Dissolved Sn in HfC (space group Fm-3m) (rich limits set by the pure elements or spontaneous vacancies, ignoring other compounds) was studied in PBEsol on r2SCAN geometries (remark: the same calculation in r2SCAN missed its lab check; this route is in doubt), where its Hf-rich equilibrium activation enthalpy of diffusion via V_Hf, with its most stable site as the zero of energy equals 12.40 eV and its Q (V_Hf mechanism, equilibrium, C-rich, from the most stable site) equals 11.18 eV.